formula, symmetry, theory, result
PaI2Br, No. 44, r2SCAN+rVV10, average QTAIM atomic volume of Pa 24.6 Å3; average QTAIM atomic volume of I 44.5 Å3; average QTAIM atomic volume of Br 36.3 Å3
Cs2PbPuSe4, P2/m, r2SCAN+rVV10, average QTAIM atomic volume of Cs 38.5 Å3; average QTAIM atomic volume of Pb 26.3 Å3; average QTAIM atomic volume of Pu 20.8 Å3; average QTAIM atomic volume of Se 36.9 Å3
Co2NiPd8, No. 12, DFT (r2SCAN), average QTAIM atomic volume of Co 10.9 Å3; average QTAIM atomic volume of Ni 11.2 Å3; average QTAIM atomic volume of Pd 15.2 Å3
Li6AgU2N6, No. 163, DFT (r2SCAN), average QTAIM atomic volume of Li 3.2 Å3; average QTAIM atomic volume of Ag 18.3 Å3; average QTAIM atomic volume of U 15.5 Å3; average QTAIM atomic volume of N 16.5 Å3
Rb3Pa2PuTe6, No. 12, r2SCAN+rVV10, average QTAIM atomic volume of Rb 29.7 Å3; average QTAIM atomic volume of Pa 24.8 Å3; average QTAIM atomic volume of Pu 24.7 Å3; average QTAIM atomic volume of Te 49.3 Å3
RbCoUS3, No. 63, DFT (r2SCAN), average QTAIM atomic volume of Rb 27.8 Å3; average QTAIM atomic volume of Co 13.4 Å3; average QTAIM atomic volume of U 19.4 Å3; average QTAIM atomic volume of S 30.0 Å3
Fe2OsCl8, No. 2, r2SCAN+U+rVV10, average QTAIM atomic volume of Fe 10.9 Å3; average QTAIM atomic volume of Os 13.7 Å3; average QTAIM atomic volume of Cl 27.1 Å3
Ba3AgU2S9, No. 156, r2SCAN+rVV10, average QTAIM atomic volume of Ag 16.0 Å3; average QTAIM atomic volume of Ba 29.1 Å3; average QTAIM atomic volume of U 17.2 Å3; average QTAIM atomic volume of S 29.2 Å3